DFT results

magnesium tetraboride in Pnma, #62 was studied in r2SCAN+rVV10, where its density equals 2.53 g/cc, its decomposition energy ΔEd (compound minus competing phases) equals -3 meV per atom and its cohesive energy equals 5.58 eV/atom. When it is measured, the density is 2.495 g/cm³ (pycnometry).
Rb2Co2O5 in R32, #155 was studied in DFT-r2SCAN, where its density equals 3.39 g/cc and its cohesive energy equals 4.13 eV/atom.
CoNiAl2 in Fm-3m was studied in DFT-PBE, where its density equals 5.97 g/cc, its decomposition energy ΔEd (compound minus competing phases) equals 29 meV per atom, its cohesive energy equals 4.75 eV/atom and its DOS at EF equals 0.61 per eV per atom.
Within DFT-r2SCAN, Ti3Re4Si2 in P-6 is found to have a density of 11.78 g/cc, a decomposition energy ΔEd (compound minus competing phases) of 230 meV per atom, a cohesive energy of 6.36 eV/atom and a DOS at EF of 1.05 per eV per atom.
TiV(BO3)2 in R-3, #148 was studied in r2SCAN+U, where its density equals 3.89 g/cc.
U4Ir7Be6 in Im-3m was studied in DFT-r2SCAN, where its density equals 15.13 g/cc, its decomposition energy ΔEd (compound minus competing phases) equals 168 meV per atom, its cohesive energy equals 6.04 eV/atom and its DOS at EF equals 0.63 per eV per atom.
LaCu2Zn3 in P6/mmm, #191 was studied in DFT-r2SCAN, where its density equals 7.61 g/cc, its decomposition energy ΔEd (compound minus competing phases) equals -36 meV per atom, its cohesive energy equals 3.00 eV/atom and its DOS at EF equals 0.47 per eV per atom.
NaLuHf2O6 in R3, #146 was studied in r2SCAN+rVV10, where its density equals 8.55 g/cc, its decomposition energy ΔEd (compound minus competing phases) equals 40 meV per atom and its cohesive energy equals 7.17 eV/atom.
BaCa2 in I4/mmm, #139 was studied in DFT-r2SCAN, where its density equals 2.39 g/cc.
α-ThSi2-type LaGe2 in I41/amd was studied in DFT-r2SCAN, where its density equals 6.52 g/cc, its decomposition energy ΔEd (compound minus competing phases) equals 16 meV per atom, its cohesive energy equals 4.64 eV/atom and its DOS at EF equals 0.39 per eV per atom. Experiment gives LaGe2 (I41/amd) a density of 7.059 g/cm³ (α-ThSi2 type, pycnometric).
Within DFT-r2SCAN, MgNb2N4 in Cc is found to have a density of 5.09 g/cc and a cohesive energy of 5.95 eV/atom.
Within DFT-r2SCAN, RbP3O8 in P1, #1 is found to have a density of 2.22 g/cc, a decomposition energy ΔEd (compound minus competing phases) of 16 meV per atom and a cohesive energy of 5.04 eV/atom.